When SrRu2O6 [P-31m] (bands: r2scan) is calculated with r2SCAN, the bandwidth W of the frontier d manifold is 2.35 eV, the largest transfer integral within the frontier d-band manifold is 0.372 eV and the variation in orbital energy among the frontier d orbitals is 0.21 eV.